When Rb5SnF4 (I-4, no. 82) is calculated with r²SCAN, the average volume per atom is 26.6 Å³ per atom.